[PET-OMat-S (machine-learned potential)] Sn3Ge3Se4Te2 (space group Cm): energy of formation = -0.3 eV per atom
[DFT (PBEsol)] SmRh2Ge2 (100) surface (space group I4/mmm), 8.2 Å thin film: surface energy = 1.6 J/m²
[hybrid DFT (HSE06)] SrCa2In2Ge (space group Cmcm), V(In)⁰, 36-atom cell, chemical potentials of the pure elements (remark: doubtful: it includes the strain energy of another functional's geometry): defect formation energy = 1.4 eV
[hybrid DFT (HSE06)] U2PN2 (space group P-3m1), Se(P), substituted fraction x = 1/6 (remark: doubtful: the cells may be in different spin or electronic states, so their differences needn't come from the stated change): density of states within about 0.4 eV of the Fermi level = 0.121 states/eV per atom
[DFT-LDA] Ti5ZnSb2 (101) surface (space group I4/mcm), 11.4 Å thin film: density of states within about 0.2 eV of the Fermi level = 1.135 states/eV per atom
[vdW-DF3-opt1] TiTa4NbC6 (space group Pmm2): density of states within about 0.4 eV of the Fermi level = 0.328 states/eV per atom
[sX-LDA] In6Al2P5As3 (space group P1), V(In)⁰ (site 2 of 6), 32 atoms per supercell: theoretical widest gap near the Fermi level = 0.494 eV, theoretical gap between filled and empty levels = 0.000 eV
[DFT (r2SCAN)] tetragonal PtS, Ca(Pt), substituted fraction x = 1/16: substitution energy = -2.4 eV
[r²SCAN+rVV10] stannite-type Cu2MnSnSe4, Sb(Sn), substituted fraction x = 1/4: density of states within about 0.4 eV of the Fermi level = 0.149 states/eV per atom, spin polarisation near the Fermi level = 32.56 %, net spin moment of the cell = 19.11 μB, largest spin moment on one atom = 4.381 μB
[DFT (r2SCAN)] Fe2Co2Pd4As3P (space group Fmm2): mean distance from As to its 5 nearest neighbours = 2.319 Å
[DFT (PBEsol)] AgCu2I4 (space group C2): density of states within about 0.4 eV of the Fermi level = 0.693 states/eV per atom
[HISS] Ag2S (space group P212121), (001) surface, 10.6 Å film: theoretical smallest direct gap = 1.238 eV [experimental value: bulk Ag2S (low-temperature monoclinic, P21/c): band gap = 1.0 eV (298 K)]
[TM] Y4SiPTe2 (space group P2/m): volume = 26 Å³ per atom
[HSEsol] SrCa2Ga2 (space group I4/mmm), (100) surface, 7.3 Å film: work function = 2.9 eV
[rigid-ion Morse (force field)] Mg2GeO4 (space group P-3m1): elastic constant C44 = 53.78 GPa, highest zone-centre vibration of the computed cell = 882.5 cm⁻¹, Poisson's ratio (Hill average) = 0.307, longitudinal speed of sound in a polycrystal = 6.684 km/s, transverse speed of sound in a polycrystal = 3.528 km/s, elastic Debye temperature = 521.8 K [experimental value: Mg2GeO4 (olivine structure, Pnma): longitudinal speed of sound = 7.31 km/s (polycrystal, bulk density 4.038 g/cm3), transverse speed of sound = 4.16 km/s (polycrystal, bulk density 4.038 g/cm3)]
[DFT (r2SCAN)] Pd3Te2 (010) surface (space group Ibam), 16.4 Å thin film: density of states within about 0.2 eV of the Fermi level = 0.585 states/eV per atom
[optB88-vdW] B2 RuAl: density of states within about 0.4 eV of the Fermi level = 0.790 states/eV per atom
[SevenNet-l3i5 (machine-learned potential)] AgZnPS4 (space group I-4), Si(P), substituted fraction x = 1/5: substitution energy = -0.9 eV
[HSE12] Cs2CrF6, (110)-cut slab, approx. thickness 13 Å, H instead of the outermost F: electron affinity = 5.8 eV
[PBEsol+DMFT] H2MnAsO5 (space group C2/c) (remark: not the ground state): largest lasting moment of a d shell in the paramagnet = 3.921 μB, largest instantaneous moment of a d shell = 3.996 μB
[hybrid DFT (HSE06)] D03 Cu3Al, Hg(Al), substituted fraction x = 1/8 (remark: doubtful: it includes the strain energy of another functional's geometry): substitution energy = 1.1 eV
[r²SCAN+rVV10] LaNiGeN (100) surface (space group P4/nmm), 7.6 Å thin film: work function = 2.9 eV
[r²SCAN+rVV10] Co2PdNi2 (10-11) surface (space group R-3m), 4.4 Å thin film: net moment = 1.2 μB per atom
[hybrid DFT (HSE06)] HgS (space group P42/mnm), S(Hg)⁰, 32 atoms per supercell (remark: doubtful): theoretical widest gap near the Fermi level = 0.366 eV [experimental value: undoped HgS (hexagonal, P3121): band gap = 2.0 eV (300 K)]